Computed values

appearance of O⁺ from gaseous ClOF under electron impact (co-products: ClF + 2 e⁻) by r2SCAN-D4//ωB97X-D3(BJ) (remark: not checked against measurements) => thermochemical threshold energy at 0 K 15.73 eV
gas-phase ion-pair formation e⁻ + SnCl3(OiPr) → SnCl3⁻ + OiPr⁺ (rearranged) + e⁻ by ωB97M-V//ωB97X-D3(BJ) (remark: not checked against measurements) => thermochemical threshold energy at 0 K 4.62 eV
gas-phase DEA reaction e⁻ + HfI → Hf + I⁻ by r2SCAN-D4//ωB97X-D3(BJ) (remark: not checked against measurements; an atom's spin-orbit lowering may be too small) => thermochemical threshold energy at 0 K 0.49 eV
dissociative electron attachment to gas-phase SnHCl yielding Cl⁻ and SnH by ωB97M-V//ωB97X-D3(BJ) (remark: not checked against measurements) => thermochemical threshold energy at 0 K 0.26 eV
formation of the SiI⁺/H⁻ ion pair in electron collisions with free SiHI molecules by r2SCAN-D4//ωB97X-D3(BJ) (remark: not checked against measurements) => thermochemical threshold energy at 0 K 9.58 eV
electron-attachment-induced NH2 loss from gas-phase IrCl3(NH2) giving IrCl3⁻ by r2SCAN-D4//ωB97X-D3(BJ) (remark: not checked against measurements; a ground state's spin is unsure) => thermochemical threshold energy at 0 K -0.43 eV
gas-phase electron-impact dissociative ionization Bi(NH2) + e⁻ → NH2⁺ + Bi + 2e⁻ by ωB97M-V//ωB97X-D3(BJ) (remark: not checked against measurements) => thermochemical threshold energy at 0 K 13.18 eV
gas-phase dissociative ionization e⁻ + AlH2(iBu) → AlH(iBu) + H⁺ + 2 e⁻ by r2SCAN-D4//ωB97X-D3(BJ) (remark: not checked against measurements) => thermochemical threshold energy at 0 K 17.01 eV
gas-phase ion-pair formation e⁻ + SiMe2(OtBu) → SiMe(OtBu)⁺ + CH3⁻ + e⁻ by B2GP-PLYP-D3(BJ)//ωB97X-D3(BJ) (remark: not checked against measurements) => thermochemical threshold energy at 0 K 9.71 eV
the gas-phase dissociative electron attachment e⁻ + NH2Cl → NH2 + Cl⁻ by CCSD(T)//ωB97X-D3(BJ) (remark: not checked against measurements) => thermochemical threshold energy at 0 K -1.01 eV
Zn⁺ + NiPr2 + 2e⁻ product channel in the electron ionization of gas-phase Zn(NiPr2) by PBE0-D3(BJ)//ωB97X-D3(BJ) (remark: not checked against measurements) => thermochemical threshold energy at 0 K 9.77 eV
gas-phase ion-pair formation e⁻ + InH3(PMe3) → InH3⁻ + PMe3⁺ + e⁻ by PBE0-D3(BJ)//ωB97X-D3(BJ) (remark: not checked against measurements) => thermochemical threshold energy at 0 K 7.93 eV
appearance of Cl⁺ from gaseous SiHCl2 under electron impact (co-products: SiHCl + 2 e⁻) by B2GP-PLYP-D3(BJ)//ωB97X-D3(BJ) (remark: not checked against measurements) => thermochemical threshold energy at 0 K 16.25 eV
appearance of H⁺ from gaseous AsHBr under electron impact (co-products: AsBr + 2 e⁻) by r2SCAN-D4//ωB97X-D3(BJ) (remark: not checked against measurements) => thermochemical threshold energy at 0 K 16.34 eV
gas-phase dissociative ionization e⁻ + BH2(SiMe3) → BH2 + SiMe3⁺ + 2 e⁻ by B2GP-PLYP-D3(BJ)//ωB97X-D3(BJ) (remark: not checked against measurements) => thermochemical threshold energy at 0 K 9.78 eV
gas-phase dissociative electron attachment e⁻ + AlPhCl → AlPh⁻ + Cl by PBE0-D3(BJ)//ωB97X-D3(BJ) (remark: not checked against measurements) => thermochemical threshold energy at 0 K 3.30 eV
dissociative electron attachment to gas-phase GaH3 yielding H⁻ and GaH2 by r2SCAN-D4//ωB97X-D3(BJ) (remark: not checked against measurements) => thermochemical threshold energy at 0 K 2.63 eV
the gas-phase dissociative ionization e⁻ + Mo(CO)4(PMe3) → Mo(CO)3(PMe3) + CO⁺ + 2 e⁻ by B2GP-PLYP-D3(BJ)//ωB97X-D3(BJ) (remark: not checked against measurements) => thermochemical threshold energy at 0 K 15.77 eV
gas-phase dissociative electron attachment e⁻ + GaCl(OiPr) → GaCl + OiPr⁻ by r2SCAN-D4//ωB97X-D3(BJ) (remark: not checked against measurements) => thermochemical threshold energy at 0 K -0.05 eV
gas-phase dissociative ionization e⁻ + Ti(NMe2)2(OH)2 → Ti(NMe2)2(OH)⁺ + OH + 2 e⁻ by PBE0-D3(BJ)//ωB97X-D3(BJ) (remark: not checked against measurements) => thermochemical threshold energy at 0 K 10.68 eV
H-loss channel forming WF4⁻ in DEA to gaseous WHF4 by ωB97M-V//ωB97X-D3(BJ) (remark: not checked against measurements) => thermochemical threshold energy at 0 K 0.24 eV
gas-phase ion-pair formation e⁻ + Ru(acac)(CO) → Ru(CO)⁺ + acac⁻ + e⁻, acac: acetylacetonato by r2SCAN-D4//ωB97X-D3(BJ) (remark: not checked against measurements) => thermochemical threshold energy at 0 K 8.98 eV
formation of the CoCl⁺/Cl⁻ ion pair in electron collisions with free CoCl2 molecules by CCSD(T)//ωB97X-D3(BJ) (remark: not checked against measurements) => thermochemical threshold energy at 0 K 9.45 eV
the gas-phase dissociative ionization e⁻ + BCl3(NHMe2) → BCl3⁺ + HNMe2 + 2 e⁻ by PBE0-D3(BJ)//ωB97X-D3(BJ) (remark: not checked against measurements) => thermochemical threshold energy at 0 K 12.60 eV
e + Hf(NH2)3 → NH2 + Hf(NH2)2+ + 2e (dissociative ionization, gas phase) by CCSD(T)//ωB97X-D3(BJ) (remark: not checked against measurements) => thermochemical threshold energy at 0 K 10.66 eV
gas-phase dissociative electron attachment e⁻ + TiCl(NMe2)2 → TiCl(NMe2) + NMe2⁻ by PBE0-D3(BJ)//ωB97X-D3(BJ) (remark: not checked against measurements) => thermochemical threshold energy at 0 K 3.02 eV
dissociative electron ionisation of isolated TeCl(NCO) (products: TeCl, NCO⁺, 2 e⁻) by CCSD(T)//ωB97X-D3(BJ) (remark: not checked against measurements) => thermochemical threshold energy at 0 K 14.19 eV
Cl-loss channel forming CFI⁻ in DEA to gaseous CFClI by B2GP-PLYP-D3(BJ)//ωB97X-D3(BJ) (remark: not checked against measurements) => thermochemical threshold energy at 0 K 1.12 eV
the gas-phase dissociative electron attachment e⁻ + IrCl2(NH2) → IrCl(NH2) + Cl⁻ by r2SCAN-D4//ωB97X-D3(BJ) (remark: not checked against measurements; includes a large, rough spin-orbit shift; a ground state's spin is unsure) => thermochemical threshold energy at 0 K -0.29 eV
dissociative electron attachment to gas-phase AsO2(OH) yielding O⁻ and AsO(OH) by CCSD(T)//ωB97X-D3(BJ) (remark: not checked against measurements) => thermochemical threshold energy at 0 K 1.57 eV
the gas-phase ion-pair formation e⁻ + SnF4(py) → SnF4⁻ + pyridine⁺ + e⁻, py: pyridine by B2GP-PLYP-D3(BJ)//ωB97X-D3(BJ) (remark: not checked against measurements) => thermochemical threshold energy at 0 K 8.02 eV
gas-phase dissociative electron attachment e⁻ + EtCOOH → CH3CH2CO2 + H⁻, parent molecule: propionic acid by PBE0-D3(BJ)//ωB97X-D3(BJ) (remark: not checked against measurements) => thermochemical threshold energy at 0 K 3.86 eV